Computed values

crystal & space group & system & method & remark & result \\
\hline
CoNi$_3$Si$_8$ & Pmmm & - & LAK & - & density of states within about 0.4 eV of the Fermi level 0.141 states/eV per atom \\
BePbAs$_2$ & R3m & - & DFT-r2SCAN & - & density of states within about 0.4 eV of the Fermi level 0.106 states/eV per atom \\
TiWSi$_4$ & F222 & - & PET-OMat-S (machine-learned potential) & - & volume 13.9 Å³ per atom \\
Hf$_2$TiSi$_3$C$_6$ & Cm & - & DFT-PBEsol & doubtful & hole mass (harmonic mean over directions) 1.125 m_e \\
WIrO$_4$ & Cmmm & - & DFT-PBE & - & lattice constant a 6.604 Å; lattice constant b 6.757 Å; lattice constant c 3.049 Å \\
CuAl & P$\bar{6}$m2 & Li dopant on a Cu site (LiCu), on 1 of 18 sublattice sites & SevenNet-0 (machine-learned potential) & - & substitution energy -0.18 eV \\
MgCdZn$_2$Si$_2$O$_8$ & C2/m & - & DFT-PBEsol & - & energy of formation -2.12 eV per atom \\
EuGe2-type calcium disilicide & - & (11$\bar{2}$0) slab, d$_{slab}$ = 3.9 Å & DFT (LDA) & doubtful: it includes the strain energy of another functional's geometry & surface energy 1.08 J/m² \\
Cu$_2$HfZr$_3$ & Cm & - & DFT-PBEsol & - & density 8.602 g/cm³; mean distance to the nearest neighbour 2.630 Å; lattice constant a 10.41 Å; lattice constant b 3.200 Å; lattice constant c 8.054 Å; β of the conventional cell 123.6 ° \\
yttrium niobate & P2$_1$ & neutral Li interstitial (Li$_{\mathrm{i}}$), 24-atom supercell, referenced to the pure elements & SevenNet-l3i5 (machine-learned potential) & - & defect formation energy -0.55 eV \\
Pt$_6$STe$_5$ & Cm & (010) slab, d$_{slab}$ = 11.7 Å & DFT-PBEsol & - & density of states within about 0.2 eV of the Fermi level 0.361 states/eV per atom \\
AlCl3 & C2/m & sheet, 2 layers & r2SCAN+D3(BJ) & - & cleavage energy 0.20 J/m² \\
Ta$_2$MoCo & Fm$\bar{3}$m & - & EAM (force field) & - & bulk modulus 173 GPa \\
1T-hafnium disulfide & P$\bar{3}$m1 & two-dimensional crystal, number of layers: 5 & vdW-DF2 & - & ionization potential 6.67 eV \\
chalcopyrite copper gallium diselenide & - & (110) slab, d$_{slab}$ = 4.0 Å & PW91 & doubtful: it includes the strain energy of another functional's geometry & surface energy 0.31 J/m² \\
FeNiB & Fmmm & (110) surface, 5.3 Å film & DFT-PBEsol & - & surface energy 2.76 J/m² \\